Simulation summary

1. largely disordered VZr on amorphous HfO2 with 7 O/nm² between them: DFT-r2SCAN (remark: a learned potential made the glass) work function of the parted electrode 3.773 eV
2. interface between crystalline Nb3Re and a-HfO2: DFT-r2SCAN (remark: a learned potential made the glass) work function of the parted electrode 4.478 eV, unrelaxed work of separation 3.132 J/m²
3. Nb3Tl on amorphous ZrO2: DFT-r2SCAN (remark: a learned potential made the glass) work function of the parted electrode 3.891 eV, unrelaxed work of separation 1.499 J/m²
4. Ga on amorphous HfO2: DFT-r2SCAN (remark: a learned potential made the glass) work function of the parted electrode 4.232 eV, unrelaxed work of separation 0.761 J/m²
5. interface between Pb3Ca and a-HfSiO4: DFT-r2SCAN (remark: a learned potential made the glass) work function of the parted electrode 2.868 eV, unrelaxed work of separation 1.099 J/m²
6. interface between largely disordered AlIr and a-HfO2, interfacial oxygen 4.5 nm⁻²: DFT-r2SCAN (remark: a learned potential made the glass) work function of the parted electrode 5.176 eV
7. interface between largely disordered Ni3Zr and a-Al2O3: DFT-r2SCAN (remark: a learned potential made the glass) work function of the parted electrode 3.473 eV, unrelaxed work of separation 3.282 J/m²
8. interface between Nb3V and a-ZrO2: DFT-r2SCAN (remark: a learned potential made the glass) work function of the parted electrode 3.919 eV, unrelaxed work of separation 3.410 J/m²
9. interface between La3Pd and a-ZrO2: DFT-r2SCAN (remark: a learned potential made the glass) work function of the parted electrode 2.790 eV
10. interface between Ni3In and a-ZrO2: DFT-r2SCAN (remark: a learned potential made the glass) work function of the parted electrode 4.184 eV, unrelaxed work of separation 0.916 J/m²
11. interface between Ca3Mo and a-HfO2: DFT-r2SCAN (remark: a learned potential made the glass) work function of the parted electrode 2.848 eV
12. interface between Re3Pd and a-HfO2: DFT-r2SCAN (remark: a learned potential made the glass) work function of the parted electrode 4.369 eV, unrelaxed work of separation 1.785 J/m²
13. interface between Co3Fe and a-Al2O3: DFT-r2SCAN (remark: a learned potential made the glass) work function of the parted electrode 4.265 eV, unrelaxed work of separation 1.753 J/m²
14. crystalline Ti3YC4 on amorphous ZrO2: DFT-r2SCAN (remark: a learned potential made the glass) work function of the parted electrode 4.122 eV, unrelaxed work of separation 4.514 J/m²
15. Pb3Co on amorphous ZrO2: DFT-r2SCAN (remark: a learned potential made the glass) work function of the parted electrode 3.904 eV, unrelaxed work of separation 0.284 J/m²
16. interface between crystalline Pt3Mg and a-Al2O3: DFT-r2SCAN (remark: a learned potential made the glass) work function of the parted electrode 4.329 eV, unrelaxed work of separation 2.037 J/m²